Calculated properties

Calculations on Mg₂NiSO₃ [#38] with DFT (PBEsol) (remark: doubtful: the cell and its end members may not have kept one structure) yield a ΔH_mix relative to Mg₂NiO₄ (Cmmm) and Mg₂NiS₄ (Cmmm) of -19.70 meV per atom.

With DFT (r2SCAN), we obtain for Mg₂NiS₂O₂ [#65] (remark: doubtful: the cell and its end members may not have kept one structure) a ΔH_mix relative to Mg₂NiO₄ (Cmmm) and Mg₂NiS₄ (Cmmm) of 170.9 meV per atom.